crystal, symmetry, method, theoretical largest energy gap near the Fermi level [eV], theoretical gap between the highest occupied and lowest unoccupied levels [eV]
Rb4K2Fe2O5, "Cm, No. 8", DFT-r2SCAN, 1.878, 1.878